When Ba2ScPaO6 (Fm-3m) is calculated with r2SCAN, the volume is 15.7 Å³/atom.

When CsLi2(SH)3 (P21/m) is calculated with r2SCAN, the electron density of states mass is 1.3 m_e, the effective density of conduction states at 300 K is 3.5e+19 per cm³, the distance to the next conduction band is 0.20 eV, the hole mass is 4.3 m_e, the hole density of states mass is 6.5 m_e and the effective density of valence states at 300 K is 4.1e+20 per cm³.

We ran r²SCAN+U on Np(PO4)F (No. 62) and found that its largest spin moment within a sphere is 2.60 μB and its best other order less best altermagnet is -1.8 meV per magnetic atom.

We ran r²SCAN+rVV10 on KNaAs3 (No. 69) and found that its electron mass (along c) is 0.18 m_e, its electron mass (along a) is 0.33 m_e and its electron mass (along b) is 2.4 m_e.

When HfFe4B2 (P42/mnm) is calculated with r2SCAN, the colour CIELAB (L*) is 79, the colour CIELAB (a*) is 0.00, the colour CIELAB (b*) is 5 and the colour CIELAB (C*) is 5.

We ran r2SCAN on Nd2NCl2F (Ibam) and found that its electron density of states mass is 0.64 m_e, its effective density of conduction states at 300 K is 1.3e+19 per cm³, its distance to the next conduction band is 0.97 eV, its hole mass is 1.8 m_e, its hole density of states mass is 5.5 m_e and its effective density of valence states at 300 K is 3.2e+20 per cm³.

When 2H-YCuO2 (P63/mmc) is calculated with r²SCAN shifted to the HSE06 gap, the onset of direct absorption at 1 per μm is 4.06 eV, the theoretical onset above band gap is 0.11 eV, the onset of direct absorption at 10 per μm is 4.10 eV, the direct absorption at 589 nm is 0.00 per μm and the efficiency of an ideal solar cell 0.5 μm thick by direct absorption is 0.0 %.

When filled skutterudite YbFe4P12 is calculated with r2SCAN, the sizes of spin moments (with spin-orbit coupling, Yb) is 0.29 μB, the sizes of spin moments (with spin-orbit coupling, Fe) is 0.34 μB and the net spin moment (with spin-orbit coupling) is 1.56 μB per formula unit.